Computed values

LDA run on RhCo [Pmmn] (remark: without LO-TO splitting) finished: highest-frequency Γ mode without LO–TO splitting = 289 1/cm
MACE-MPA-0 (machine-learned potential) run on InGaSb₂ [P3m1] (remark: without LO-TO splitting) finished: highest-frequency Γ mode without LO–TO splitting = 194 1/cm